At the PET-OMat-S (machine-learned potential) level, titanium trialuminide (space group Pm-3m, No. 221) (fixed TiRu3 cell) (remark: without LO-TO splitting) shows a highest optical phonon frequency at Γ of 403 cm⁻¹.
According to r²SCAN, TaIrPtNi (space group I-4m2, No. 119) (remark: without LO-TO splitting) has a highest optical phonon frequency at Γ of 209 cm⁻¹.
According to GAM, ScCuS2 (space group P-42_1m, No. 113) (remark: without LO-TO splitting) has a highest optical phonon frequency at Γ of 335 cm⁻¹.
According to PET-OMAD-S (machine-learned potential), Nb4Ru3Al (space group P4/mmm, No. 123) (remark: without LO-TO splitting) has a highest optical phonon frequency at Γ of 290 cm⁻¹.